titanium(10-11) (P63/mmc)/silicon disulfide (010) (Ibam) by r2SCAN+rVV10 → shortest nearest-neighbour distance across the interface 2.28 Å, dipole potential step across the interface -0.700 eV
LaPd3(111) (Pm-3m)/InGaO3(0001) (P63/mmc) by r2SCAN+rVV10 → shortest nearest-neighbour distance across the interface 2.16 Å, dipole potential step across the interface -1.14 eV
Pm-3m TiIr3(111) on R-3 MgPSe3(0001) by r2SCAN+rVV10 → shortest nearest-neighbour distance across the interface 2.27 Å, dipole potential step across the interface -0.00400 eV
titanium trialuminide (112) (I4/mmm)/calcium tungstate (001) (I41/a) by r2SCAN+rVV10 → shortest nearest-neighbour distance across the interface 1.83 Å, dipole potential step across the interface -0.105 eV
thorium mononitride (100) (Fm-3m)/zinc sulfide (110) (F-43m) by r2SCAN+rVV10 → shortest nearest-neighbour distance across the interface 2.14 Å, dipole potential step across the interface -2.09 eV
P21/m HfTe3(001) on Pnnm In4Se3(010) by r2SCAN+rVV10 → shortest nearest-neighbour distance across the interface 3.68 Å, dipole potential step across the interface -0.112 eV
I4/m Nb5Te4(110) on Pnma GdGaO3(001) by r2SCAN+rVV10 → shortest nearest-neighbour distance across the interface 1.96 Å, dipole potential step across the interface -0.176 eV
Pnma FeB(110) on P-4m2 InGaAs2(100) [zincblende (110)] by r2SCAN+rVV10 → shortest nearest-neighbour distance across the interface 2.06 Å
gold(111) (Fm-3m)/magnesium telluride (10-10) (P63mc) by r2SCAN+rVV10 → shortest nearest-neighbour distance across the interface 2.66 Å, dipole potential step across the interface 0.317 eV
chromium aluminum carbide (0001) (P63/mmc)/barium oxide (100) (Fm-3m) by r2SCAN+rVV10 → shortest nearest-neighbour distance across the interface 1.76 Å, dipole potential step across the interface 3.14 eV
gold(111) (Fm-3m)/dicalcium silicate (010) (Pnma) by r2SCAN+rVV10 → shortest nearest-neighbour distance across the interface 2.26 Å, dipole potential step across the interface 1.50 eV
YMg(100) (Pm-3m)/AgLaOS(001) (P4/nmm), lattice match 2 by r2SCAN+rVV10 → shortest nearest-neighbour distance across the interface 2.56 Å, dipole potential step across the interface -0.299 eV